At the DFT (r2SCAN) level, Au replacing Al in titanium aluminum carbide 312 (Ti3AlC2) (space group P63/mmc) (12.5% Au) shows a cell length a of 3.067 Å, a lattice parameter c of 18.68 Å, an average distance from the dopant site to its 12 nearest neighbors of 2.988 Å and a volume change per atom of 0.076 %. At the DFT (r2SCAN) level, In replacing Sn in Sn2Ni5Pt (space group I4/mmm) (1 in 8) shows a cell length a of 5.368 Å, a lattice parameter c of 7.378 Å, an average distance from the dopant site to its 12 nearest neighbors of 2.669 Å and a volume change per atom of 0.022 %.